* zinc-blende AlAs [F-43m], Be on Al's site, charge -1: r²SCAN distance from Be to As (the 4 nearest As) 2.31 Å, stretching force constant between Be and As (the 4 nearest As) 3.4 eV/Å²
* zinc-blende InAs [F-43m], Be on In's site, charge -1: r²SCAN distance from Be to As (the 4 nearest As) 2.34 Å